We ran transition-state theory on rev-vdW-DF2//r2SCAN+rVV10 on (cyclopentadienyl)tris(dimethylamido)hafnium adsorbed on a full inhibitor layer of 2,2,6,6-tetramethyl-3,5-heptanedione (enol) (bound by Hthd + OH* → C11H19O2* + H2O; 1.4 per nm²) on amorphous SiO₂ with 4.1 OH/nm² (1.45 nm² cell, gas at 10 Pa) (remark: not checked against measurements; one patch of a glass that a learned potential made; the reference layer relaxed to a lower form; the slab has a lower form; with estimated vibrations) and found that its log10(equilibrium coverage) of the molecularly adsorbed species at 250 °C, as a fraction of sites and with reactions neglected is -8.5.